First-principles data

Q: What does DFT-r2SCAN give for RhPdPt (space group P3m1)?
A: The shear modulus G is 87.8 GPa, the modulus of elasticity in tension is 230 GPa, the Poisson's ratio σ is 0.31, the theoretical density is 15.2 g/cm^3, the bulk modulus of elasticity is 204 GPa and the universal anisotropy factor AU is 0.68.

Experiment gives RbIO4 (I41/a) a density of 3.918 g/cm³ (289 K).
Task: estimate the DFT-r2SCAN result for scheelite-type RbIO₄.
Answer: shear modulus G 10.9 GPa, modulus of elasticity in tension 28.3 GPa, Poisson's ratio σ 0.29, theoretical density 4.02 g/cm^3, bulk modulus of elasticity 22.7 GPa and universal anisotropy factor AU 0.68

Task: estimate the DFT-r2SCAN result for the W-Mo compound W₂Mo (space group P3̄m1).
Answer: shear modulus G 149 GPa, modulus of elasticity in tension 384 GPa, Poisson's ratio σ 0.29, theoretical density 16.2 g/cm^3, bulk modulus of elasticity 304 GPa and universal anisotropy factor AU 0.08

Q: What does DFT-r2SCAN give for the Ca-Zn-Al compound Ca₃ZnAl₃ (space group C2/m)?
A: The shear modulus G is 26.1 GPa, the modulus of elasticity in tension is 65.2 GPa, the Poisson's ratio σ is 0.25, the theoretical density is 2.49 g/cm^3, the bulk modulus of elasticity is 43.3 GPa and the universal anisotropy factor AU is 0.24.